crystal; method; result
cubic iridium (111)/trigonal calcium iodide (0001) stack; r2SCAN+rVV10; "shortest interatomic distance across the interface 3.36 Å; interface dipole (ID) 0.991 eV"
cubic ZrIr₃ (100)/cubic magnesium selenide (100) stack; r2SCAN+rVV10; "shortest interatomic distance across the interface 2.64 Å; interface dipole (ID) 0.545 eV"
cubic scandium trialuminide (100)/L-Mg₂NF (100) stack, fit 3; r2SCAN+rVV10; "shortest interatomic distance across the interface 1.96 Å; interface dipole (ID) 2.31 eV"
Pm-3n Nb3Sn(111) on R-3m Bi2Te2S(0001); r2SCAN+rVV10; "shortest interatomic distance across the interface 2.83 Å; interface dipole (ID) -1.41 eV"
C49 zirconium disilicide (001)/trigonal SrMg₂Bi₂ (10-11) stack; r2SCAN+rVV10; "shortest interatomic distance across the interface 2.73 Å; interface dipole (ID) 0.864 eV"
orthorhombic BaPd (010)/cubic carbon (110) stack; r2SCAN+rVV10; shortest interatomic distance across the interface 2.72 Å
Fm-3m ThP(100) on Immm Na2PtO2(010); r2SCAN+rVV10; "shortest interatomic distance across the interface 2.61 Å; interface dipole (ID) 0.663 eV"
cubic AuZn (100)/orthorhombic thallium fluoroberyllate (001) stack; r2SCAN+rVV10; "shortest interatomic distance across the interface 1.98 Å; interface dipole (ID) 0.640 eV"
fcc aluminum (110)/orthorhombic lead zirconate (001) stack; r2SCAN+rVV10; "shortest interatomic distance across the interface 1.86 Å; interface dipole (ID) 1.87 eV"
Fd-3m YNi2(100) on F-43m ZnS(100); r2SCAN+rVV10; "shortest interatomic distance across the interface 2.19 Å; interface dipole (ID) -3.24 eV"
tetragonal Y₂BiO₂ (101)/orthorhombic AlGaN₂ (100) [wurtzite (11-20)] stack; r2SCAN+rVV10; "shortest interatomic distance across the interface 1.76 Å; interface dipole (ID) -1.18 eV"
cubic YPd₃ (110)/rhombohedral Ba₃Nb₂O₈ (01-12) stack, fit 2; r2SCAN+rVV10; "shortest interatomic distance across the interface 2.18 Å; interface dipole (ID) 1.09 eV"
R-3m PtCoO2(01-12) on Pmn21 Cu2MgSiS4(110); r2SCAN+rVV10; "shortest interatomic distance across the interface 1.99 Å; interface dipole (ID) 0.601 eV"
cubic indium antimonide (110)/rhombohedral Ga₃PO₇ (11-20) stack; r2SCAN+rVV10; shortest interatomic distance across the interface 2.10 Å
orthorhombic AuSn₄ (110)/cubic barium selenide (100) stack, fit 2; r2SCAN+rVV10; "shortest interatomic distance across the interface 2.87 Å; interface dipole (ID) 1.49 eV"
monoclinic Y₂MoO₆ (100)/kesterite CZTS (100) stack; r2SCAN+rVV10; shortest interatomic distance across the interface 1.93 Å
hexagonal thulium (10-10)/tetragonal PrSF (001) stack; r2SCAN+rVV10; "shortest interatomic distance across the interface 2.52 Å; interface dipole (ID) -0.950 eV"
P-3m1 Sc2C(0001) on P63/mmc SrCuAs(0001); r2SCAN+rVV10; "shortest interatomic distance across the interface 3.68 Å; interface dipole (ID) 2.16 eV"
orthorhombic titanium monosilicide (210)/tetragonal Ba₂HfS₄ (001) stack; r2SCAN+rVV10; "shortest interatomic distance across the interface 2.49 Å; interface dipole (ID) 1.32 eV"
bcc tantalum (110)/tetragonal silver tetrafluoroaurate (100) stack; r2SCAN+rVV10; "shortest interatomic distance across the interface 2.03 Å; interface dipole (ID) -1.63 eV"
orthorhombic Nb₃B₄ (001)/chalcopyrite silver aluminum telluride (101) stack; r2SCAN+rVV10; "shortest interatomic distance across the interface 2.34 Å; interface dipole (ID) -0.777 eV"
L12 VIr₃ (100)/cubic strontium titanate (100) stack; r2SCAN+rVV10; "shortest interatomic distance across the interface 1.96 Å; interface dipole (ID) 0.843 eV"
fcc aluminum (111)/cubic lithium selenide (111) stack; r2SCAN+rVV10; "shortest interatomic distance across the interface 2.65 Å; interface dipole (ID) 1.07 eV"
hexagonal magnesium (10-10)/hexagonal sodium peroxide (0001) stack; r2SCAN+rVV10; "shortest interatomic distance across the interface 1.93 Å; interface dipole (ID) 2.08 eV"
rock-salt indium monotelluride (111)/rhombohedral Bi₂Te₂Se (0001) stack, fit 2; r2SCAN+rVV10; "shortest interatomic distance across the interface 3.20 Å; interface dipole (ID) -0.173 eV"
tetragonal HfSiS (001)/orthorhombic germanium selenide (001) stack; r2SCAN+rVV10; "shortest interatomic distance across the interface 2.81 Å; interface dipole (ID) 0.530 eV"
hexagonal rhenium (10-10)/orthorhombic palladium diselenide (001) stack; r2SCAN+rVV10; "shortest interatomic distance across the interface 2.40 Å; interface dipole (ID) 0.109 eV"
F-43m ZnS(110) on R3c BiAlO3(11-20); r2SCAN+rVV10; shortest interatomic distance across the interface 1.95 Å
fcc aluminum (111)/enargite-type copper selenophosphate (010) stack; r2SCAN+rVV10; "shortest interatomic distance across the interface 2.38 Å; interface dipole (ID) -0.678 eV"
cubic HoTl (110)/orthorhombic strontium metavanadate (101) stack; r2SCAN+rVV10; "shortest interatomic distance across the interface 2.05 Å; interface dipole (ID) -0.133 eV"
Pm-3m ScPt3(100) on Fm-3m CaS(100); r2SCAN+rVV10; "shortest interatomic distance across the interface 2.58 Å; interface dipole (ID) 1.29 eV"
pyrochlore bismuth iridate (111)/trigonal lanthanum oxysulfide (0001) stack; r2SCAN+rVV10; "shortest interatomic distance across the interface 2.16 Å; interface dipole (ID) 1.73 eV"